Crystal & Space group & Case & Functional & Remark & Isotropic HFCC of magnesium-25 [MHz] & Axial component b of the ²⁵Mg hyperfine tensor (A∥ = A_iso + 2b) [MHz] \\
\hline
MgO & Fm-3m & Ga on Mg's site next to interstitial H, charge +1, spin 1/2, about C4v symmetry, nucleus: Mg with 6 O at 2.08 to 2.12 Å, 4.46 Å from the atom with the most spin, mean of 4 alike & HSE06 & this charge is never the stable one; the isotropic part lacks core polarization & -3.30 & -0.27 \\
C & Fd-3m & Al on C's site next to Mg on C's site, charge 0, spin 1/2, about Cs symmetry, nucleus: Mg with 9 C at 1.82 to 2.09 Å and 1 Al at 2.16 Å, part of the defect, 3.59 Å from the atom with the most spin & DD-PBE0 on HSE06 geometries & the isotropic part lacks core polarization & 1.39 & -0.76 \\